Within rev-vdW-DF2, the reaction Co(Me-amd)2(g) + 2 HCHO(g) → Co(s) + 2 C2H2(g) + 4 HCN(g) + 2 CO(g) + 7 H2(g) (Me-amd: N,N'-dimethylacetamidinate) (remark: this method missed its lab check, putting depositions too far uphill) is found to have a ΔE_rxn (electronic) of 12.04 eV, a reaction free energy at 200 °C with each gas at 1 bar of 2.36 eV, a reaction free energy at 300 °C with each gas at 1 bar of 0.73 eV and a reaction free energy at 400 °C with each gas at 1 bar of -0.91 eV.

the reaction Ir(CH2CHCH2)(CO)3(g) + 1/4 N2H4(g) → Ir(s) + 3/2 C2H2(g) + 3 CO(g) + 3/2 H2(g) + 1/4 N2(g) was studied in RPBE//rev-vdW-DF2 (remark: this method missed its lab check, putting depositions too far uphill), where its ΔE_rxn (electronic) equals 4.93 eV, its reaction free energy at 200 °C with each gas at 1 bar equals 1.03 eV, its reaction free energy at 300 °C with each gas at 1 bar equals 0.34 eV and its reaction free energy at 400 °C with each gas at 1 bar equals -0.36 eV.